[r²SCAN] Nd2InTe (space group R-3m), (10-14) surface: surface energy γ = 0.65 J/m^2
[r²SCAN] Cr2MnFeAl2 (space group #99), (110) surface plane: surface energy γ = 1.63 J/m^2
[r²SCAN] ScInO3 (space group R-3), (01-12) surface: surface energy γ = 1.33 J/m^2
[r²SCAN] BaPd3Ag2 (space group #65), (201) surface plane: surface energy γ = 1.03 J/m^2